DFT results

[r2SCAN meta-GGA] Mg2PtCu3 (space group R-3m): magnetic moment = 0.0 μB/atom
[r2SCAN meta-GGA] DyHf4Ru5 (space group R-3m): compression modulus = 187 GPa